Calculated properties

O overlayer of adatoms on Si-terminated NbSi2(10-12), slab area 1.53 × 10⁻¹⁴ cm² per cell by rev-vdW-DF2 (remark: the surface itself rearranges) -> electron work function at a surface coverage of 2.0 nm⁻² 4.84 eV, average Bader charge per adsorbate at a coverage of 2.0 nm⁻² -1.41 e, electron work function at a surface coverage of 5.9 nm⁻² 5.01 eV, average Bader charge per adsorbate at a coverage of 5.9 nm⁻² -1.55 e, electron work function at a surface coverage of 7.8 nm⁻² 5.22 eV, average Bader charge per adsorbate at a coverage of 7.8 nm⁻² -1.53 e
OH adlayer on the W(110) surface, slab area 1.14 × 10⁻¹⁴ cm² per cell by rev-vdW-DF2 -> electron work function at a surface coverage of 7.0 nm⁻² 4.01 eV, average Bader charge per adsorbate at a coverage of 7.0 nm⁻² -0.62 e, electron work function at a surface coverage of 8.8 nm⁻² 3.83 eV, average Bader charge per adsorbate at a coverage of 8.8 nm⁻² -0.61 e, electron work function at a surface coverage of 10.5 nm⁻² 3.68 eV, average Bader charge per adsorbate at a coverage of 10.5 nm⁻² -0.61 e
NTa (space group P-6m2), unsupported (0001) film with a thickness of 1.3 nm, made, atomic layers: 9, termination: Ta on both faces by PBEsol on rescaled r2SCAN geometries (remark: this method missed its lab check on elements' work functions) -> electron work function 5.16 eV
OH adlayer on Si-terminated NiSi2(111), slab area 1.15 × 10⁻¹⁴ cm² per cell by rev-vdW-DF2 (remark: the surface itself rearranges) -> electron work function at a surface coverage of 9.5 nm⁻² 4.68 eV, average Bader charge per adsorbate at a coverage of 9.5 nm⁻² -0.79 e, electron work function at a surface coverage of 11.3 nm⁻² 4.54 eV, average Bader charge per adsorbate at a coverage of 11.3 nm⁻² -0.79 e
one molybdenum atom on an unsupported 1H-TaS2 monolayer with a pair of sulfur vacancies stacked directly above one another in the two faces, initial adsorption site, periodic layer of 46 atoms per supercell by rev-vdW-DF2 -> vacuum level on the atom's side minus Fermi level 5.71 eV
Ru (space group P6_3/mmc), unsupported (0001) film with a thickness of 2.99 nm, made, 14 monolayers by PBEsol on rescaled r2SCAN geometries (remark: this method missed its lab check on elements' work functions) -> electron work function 5.14 eV
bare Mo(110) slab, full inhibitor layer of FC6H4NH2 (bound by FC6H4NH2 → C6H5NF* + ½ H2), 1.54 nm² slab cell, inhibitor loading 2.6 molecules/nm² by r2SCAN+rVV10 (remark: the full layer is bonded otherwise than a lone molecule) -> E_vac − E_F 3.69 eV
CHC/NiSi(010) adlayer (Ni/Si-terminated substrate, axes b < a < c), slab area 1.16 × 10⁻¹⁴ cm² per cell by rev-vdW-DF2 (remark: the surface itself rearranges) -> electron work function at a surface coverage of 10.4 nm⁻² 3.67 eV, average Bader charge per adsorbate at a coverage of 10.4 nm⁻² -1.45 e
adlayer of IrCp on Ir(111), slab area 1.61 × 10⁻¹⁴ cm² per cell by rev-vdW-DF2 -> electron work function at a surface coverage of 4.3 nm⁻² 3.21 eV, average Bader charge per adsorbate at a coverage of 4.3 nm⁻² 0.08 e
RuSi (space group Pm-3m), unsupported (100) film with a thickness of 0.73 nm, made, atomic layers: 5, termination: Si on both faces by r2SCAN (remark: this method missed its lab check on elements' work functions; magnetic here, unlike the bulk, perhaps spuriously) -> electron work function 5.08 eV
atomic F adlayer on Cu(111), slab area 0.9 × 10⁻¹⁴ cm² per cell by rev-vdW-DF2 -> electron work function at a surface coverage of 8.9 nm⁻² 7.08 eV, average Bader charge per adsorbate at a coverage of 8.9 nm⁻² -0.65 e, electron work function at a surface coverage of 11.1 nm⁻² 7.68 eV, average Bader charge per adsorbate at a coverage of 11.1 nm⁻² -0.63 e, electron work function at a surface coverage of 13.3 nm⁻² 8.25 eV, average Bader charge per adsorbate at a coverage of 13.3 nm⁻² -0.62 e
BH adlayer on the Ni(111) surface, slab area 0.85 × 10⁻¹⁴ cm² per cell by rev-vdW-DF2 -> electron work function at a surface coverage of 18.9 nm⁻² 5.16 eV, average Bader charge per adsorbate at a coverage of 18.9 nm⁻² 0.05 e, electron work function at a surface coverage of 21.2 nm⁻² 4.66 eV, average Bader charge per adsorbate at a coverage of 21.2 nm⁻² 0.02 e
O-covered Al(111) at a coverage of 3.6 O atoms/nm², starting from the clean surface, periodic surface cell, 0.83 nm² in area by RPBE//r2SCAN+rVV10 (remark: r2SCAN+rVV10 missed its lab check on level shifts) -> φ 3.95 eV, Φ(modified) − Φ(unmodified) -0.07 eV
pseudomorphic palladium on iridium (110), 3 ML by r2SCAN+rVV10 -> E_vac − E_F 4.83 eV, closest film–substrate contact to Ir, first film layer 2.71 Å, Bader atomic charge averaged over the first layer 0.03 e, magnitude of the Hirshfeld spin population N↑ − N↓ per atom in the top layer 0.01 Bohr magnetons, first moment of the top layer's d-projected DOS relative to E_F -1.71 eV
atomic H adlayer on Si-terminated tetragonal MoSi2(112), slab area 1.24 × 10⁻¹⁴ cm² per cell by rev-vdW-DF2 -> electron work function at a surface coverage of 7.3 nm⁻² 4.85 eV, average Bader charge per adsorbate at a coverage of 7.3 nm⁻² -0.53 e, electron work function at a surface coverage of 9.7 nm⁻² 4.74 eV, average Bader charge per adsorbate at a coverage of 9.7 nm⁻² -0.48 e, electron work function at a surface coverage of 12.1 nm⁻² 4.63 eV, average Bader charge per adsorbate at a coverage of 12.1 nm⁻² -0.50 e
pseudomorphic magnesium on the bare (100) face of cubic-phase TaN, 2 ML by r2SCAN+rVV10 (remark: a soft, vacancy-free slab, unlike the real crystal; the slab's layers can slide, which moves energies by 0.2 eV) -> E_vac − E_F 3.72 eV, closest film–substrate contact to N, first film layer 2.17 Å, magnitude of the Hirshfeld spin population N↑ − N↓ per atom in the top layer 0.00 Bohr magnetons